Simulation summary

Pd5SbSe (space group P4/mmm) / DFT-r2SCAN / average volume per atom: 17 Å^3/atom
As2Mg2Sr (space group P-3m1) / DFT-r2SCAN / average volume per atom: 25 Å^3/atom